compound & system & theory & substitutional energy [eV] \\
\hline
cubic palladium diselenide & substitutional Sn impurity at the Pd site, 1 in every 8 substituted & HSE06 & 0.84 \\